Simulation summary

a-In₂O₃-ZnO-GeO₂ (molar ratio 22:43.9:34.1) by r2SCAN+rVV10 (remark: a learned potential made the glass; this method failed its lab check; its conductivities tend to be low) → Allen-Feldman thermal conductivity at 300 K 0.721 W/(m·K), thermal diffusivity at 300 K 0.287 mm²/s
amorphous Ge43Te33Se24 by r2SCAN+rVV10 (remark: a learned potential made the glass; this method failed its lab check; its conductivities tend to be low) → Allen-Feldman thermal conductivity at 300 K 0.159 W/(m·K), thermal diffusivity at 300 K 0.120 mm²/s